Computed values

Within PET-OMAD-S (machine-learned potential), V2NbN3 [P-6] (+0.75% biaxial strain in the (0001) plane) is found to have a volume of 10.0 Å³ per atom. WMo6C7 [P-6m2] (at 2 GPa) was studied in MACE-MPA-0 (machine-learned potential), where its volume equals 10.2 Å³ per atom.